{"formula": "Y3Pd2Cd4", "sg": "C2/m", "xc": "DFT-r2SCAN", "mean Cd-site bond distance (CN = 3) [Å]": 2.920}
{"formula": "Au2CdSiS3Se", "sg": "Cm", "xc": "DFT-r2SCAN", "mean Cd-site bond distance (CN = 3) [Å]": 2.597}